Simulation summary

interstitial oxygen in amorphous indium gallium oxide (In:Ga = 1:1), at a site where it rests at charge 0 as a peroxide ion, with O bonded to Ga at 1.93 Å, Ga at 1.94 Å, and O bonded to Ga at 1.98 Å, In at 2.15 Å, Fermi level at the conduction band minimum, against ½O2 / DD-PBE0 (remark: a learned potential made the glass; not checked against measurements, and a related check on crystals missed; a single hole may be bound too weakly; one site in one model; includes a lasting rearrangement of the glass) / formation energy (charge -1): -0.35 eV
non-crystalline InGaZnO4 formed by cooling at 3 kelvin per picosecond, O atom (bonded to 2 In and 1 Zn; 3.13 Å from the defect) at an O vacancy holding one H (charge -1; as H on metal; the missing O was bonded to 3 Ga; nearest metals Ga at 1.9 Å, Ga at 2.4 Å, Ga at 2.5 Å, Ga at 2.7 Å and Zn at 3.4 Å) / DFT-r2SCAN (remark: not checked against measurements; a learned potential made the glass; it may ionize in a larger cell; metals trap two of the electrons, and in HSE06 such forms are almost never as stable as charge +1; without the cell's charged background, about 0.2 eV higher per unit of positive charge; with the core hole its sign may differ) / initial-state O 1s binding-energy shift (relative to its element's mean in the defect-free film): -0.33 eV / initial-state O 1s binding-energy shift (relative to the same atom without the defect): -0.09 eV
wurtzite GaN with Zn on 4.17% of the cation sites and O on 4.17% of the anion sites, fully relaxed, single Ga46Zn2N46O2 SQS, single domain / DFT-PBEsol (remark: the same calculation in r2SCAN+rVV10 missed its lab check) / piezoelectric constant d33: 2.8 pm/V / piezoelectric constant d31: -1.5 pm/V / piezoelectric constant d15: -3.3 pm/V / piezoelectric constant d33,f of a clamped film (along c): 2.06 pm/V
the gas-phase abstraction RuF5 + SiH3 → RuF4 + SiH3F / ωB97X-D3(BJ) / Ru-F distance (reacting bond in the first reactant): 1.83 Å / Ru-F Mayer bond order (reacting bond in the first reactant): 0.89 / Hirshfeld charge on the Ru in the first reactant: 1.02 e
oxygen vacancy near the a-SiO2/a-InGaZnO4 interface (model 2), at a depth of 4.4 Å in amorphous InGaZnO4 from interface 2, with 1 Ga, 1 In and 1 Zn nearest neighbors / DFT-HSE06 (remark: one site in one model; this method missed its lab check) / isotropic Ga-69 hyperfine coupling of the atom with the most spin (charge state +1): 1871.4 MHz
interstitial H in amorphous In-Ga-Zn-O with an In:Ga:Zn atomic ratio of 2:1:2, model 5 (161 atoms/cell) / DD-PBE0 + transition-state theory with r2SCAN prefactors (remark: a learned potential made the glass; the activation energy is too high, to judge by measurements) / log10 of the defect's diffusivity in cm²/s (charge +1, at 100 °C): -20.5 / log10 of the defect's diffusivity in cm²/s (charge +1, at 200 °C): -16.5 / log10 of the defect's diffusivity in cm²/s (charge +1, at 300 °C): -13.9 / log10 of the defect's diffusivity in cm²/s (charge +1, at 400 °C): -12.0
interstitial O in amorphous In-Ga-Zn-O with an In:Ga:Zn atomic ratio of 1:4:1, charge 0, as a peroxide ion, with O bonded to Ga at 2.06 Å, In at 2.26 Å, Zn at 2.29 Å, and O bonded to Ga at 1.97 Å, In at 2.17 Å / DFT-r2SCAN (remark: a learned potential made the glass) / O-O bond length: 1.468 Å / highest harmonic wavenumber of the defect's atoms, with the host held: 924 cm-1 / mean Bader charge of that O: -0.72 e
dissociation of adsorbed cyclo[CH2CH2CH2CH2CH2CH2CH2CH] into cyclo[CH2CH2CH2CH2CH2CH2CHCH]* and H* on Al/Ir-terminated IrAl(110) / optB88-vdW//rev-vdW-DF2 (remark: not checked against measurements) / reaction energy (each species adsorbed separately): -0.67 eV
OH-terminated amorphous TiO2 (4.1 OH nm⁻²), reaction O-H* + MoO2Cl2 → O-MoO2Cl* + HCl at a full inhibitor layer of bis(dimethylamino)dimethylsilane (bound by SiMe2(NMe2)2 + H* → SiC4H12N* + C2H7N; 2.0 per nm²), less one molecule per cell,, surface cell area 1.46 nm² / r2SCAN+rVV10 (remark: one patch of a glass that a learned potential made) / Bader charge of the reacting O atom at the transition state: -1.19 e / Bader charge of the reacting H atom at the transition state: 0.54 e / Bader charge of the reacting Mo atom at the transition state: 2.56 e / Bader charge of the reacting Cl atom at the transition state: -0.62 e
dissociative (e,2e) ionization of gas-phase Ga(OH2) to Ga⁺ and neutral H2O / PBE0-D3(BJ)//ωB97X-D3(BJ) (remark: not checked against measurements) / thermochemical threshold energy at 0 K: 6.25 eV
TiN (Fm-3m, cubic), stretched along [110], otherwise unconstrained / DFT-r2SCAN (remark: past the first instability in r2SCAN) / transverse strain (perpendicular to the load and to [001], at 15% tensile strain): -3.2 % / transverse strain (perpendicular to the load and to [001], at 17.5% tensile strain): -3.5 % / transverse strain (perpendicular to the load and to [001], at 20% tensile strain): -3.8 % / transverse strain (perpendicular to the load and to [001], at 22.5% tensile strain): -4.2 % / transverse strain (perpendicular to the load and to [001], at 25% tensile strain): -4.5 % / transverse strain (perpendicular to the load and to [001], at 27.5% tensile strain): -4.6 %
Ru(0001) surface with a 1/4 ML p(2×2) oxygen adlayer in hcp hollow sites, C atom (bonded to H and 2 C, and to Ru of the surface) of intact adsorbed Pt(MeCp)Me3, adsorbed at an areal density of 0.99/nm² / PBEsol ΔSCF on r2SCAN+rVV10 geometries (remark: not checked against measurements; partly dissociated, with a bond stretched by over 18%) / core-level C 1s binding-energy shift (relative to C bonded to H, 2 C and Pt in gaseous Pt(MeCp)Me3, 1.41, 1.43 and 2.33 Å from its heavy neighbours, after adding the adsorbate-free surface's work function): -1.52 eV